At the r2SCAN ΔSCF level, an O atom (neighbours Ga at 1.85 Å (which has 5 O), In at 2.09 Å (5 O), In at 2.12 Å (4 O); 2.53 Å from the defect) at an O vacancy holding one H (charge +1; as H on metal; the missing O was bonded to 2 In, 1 Ga and 1 Zn; nearest metals In at 2.0 Å, In at 2.1 Å, Ga at 2.7 Å, Zn at 2.9 Å and Zn at 3.0 Å) in amorphous In-Ga-Zn oxide (In:Ga:Zn = 3:2:1) (remark: not checked against measurements; a learned potential made the glass; without the cell's charged background, about 0.2 eV higher per unit of positive charge) shows a core-level O 1s binding-energy shift (relative to its element's mean in the defect-free film) of -0.24 eV.